N₂S₃Cl₂ in P2₁
functional: r2SCAN+rVV10
formation energy: 0.16 eV/atom

NaRuO₃ in Pnma
functional: HSE06 hybrid DFT
calculated minimum vertical gap between the valence and conduction bands: 1.42 eV

ScV₂Ge in Cmcm
functional: r2SCAN meta-GGA
remark: the magnetic order is undecided
maximum on-site magnetic moment: 1.33 Bohr magnetons
net magnetization: 0.07 T
absolute spin polarisation at the Fermi level: 20 %

SiO in Pmna
functional: r2SCAN+rVV10
volume: 15.9 Å3/atom

Zr₂(CN₂)N₂ in P3̄m1
functional: r2SCAN meta-GGA
magnetic moment per atom: 0.00 μ_B/atom

YPd₃Bi₃ in P3
functional: r2SCAN+rVV10
volume: 23.9 Å3/atom

CuZn2FeO4 in P-3m1
functional: HSE06 hybrid DFT
calculated minimum vertical gap between the valence and conduction bands: 1.75 eV

ZrTiMnFe₃ in R3m
functional: r2SCAN meta-GGA
shear modulus G: 85 GPa
modulus of elasticity: 211 GPa